{"formula": "ZrTa2B", "sg": "C2/m", "xc": "HSE12s", "density of states within about 0.4 eV of the Fermi energy [states/eV per atom]": 0.545}